DFT results

[PBEsol] In4P2AsSb (P-4m2, no. 115), +1.5% biaxial strain parallel to (001): min. optical phonon freq. at Γ (imag. as negative) = 37.11 cm-1
[MACE-MPA-0+D3(BJ) (machine-learned potential)] 2H-SnS2, -1% biaxial strain parallel to (0001): min. optical phonon freq. at Γ (imag. as negative) = 202.5 cm-1
[LDA] Rb2CdSe2O6 (R-3m): min. optical phonon freq. at Γ (imag. as negative) = 47.57 cm-1, average high-frequency dielectric constant = 3.380, n_avg (long-wavelength limit, mean over directions) = 1.839, optical anisotropy Δn (n_e − n_o) = -0.184
[PET-MAD-S 1.6+D3(BJ) (machine-learned potential)] AlInSb2 (P-4m2, no. 115): min. optical phonon freq. at Γ (imag. as negative) = 45.94 cm-1